First-principles data

Ba2SiTe4 [No. 11] was studied in HSE06, where its calculated widest DOS gap near the Fermi level EF equals 1.863 eV and its calculated energy gap between occupied and unoccupied states equals 1.863 eV.